According to DFT (PBE), TiSi2-type TiGe2(100) surface (7.4 Å thick layer) has a workfunction of 3.82 eV. At the DFT-LDA level, epsilon-Ag3Sn(100) surface (4.8 Å thick layer) (remark: doubtful) shows a workfunction of 4.81 eV. At the DFT (PBEsol) level, TaAs(11-20) surface (P-6m2, no. 187) (10.1 Å thick layer) shows a workfunction of 4.30 eV. According to PBE+D3(BJ), a sheet of 1T-TiSe2 (P-3m1) (2 layers) has a workfunction of 5.33 eV. At the DFT (PBE) level, ordered Ta0.5Nb0.5C(010) surface (R-3m, no. 166) (9.4 Å thick layer) shows a workfunction of 3.98 eV. At the PBE+D3(BJ) level, a sheet of TiSnS4 (C2/m) (2 layers) (remark: doubtful) shows a workfunction of 6.33 eV. At the DFT (PBE) level, TaSiC2(11-20) surface (P3m1, no. 156) (8.0 Å thick layer) shows a workfunction of 3.93 eV. At the DFT (PBEsol) level, the (110) surface of IrCoAl2 (P4/mmm) (4.1 Å film) shows a workfunction of 4.87 eV.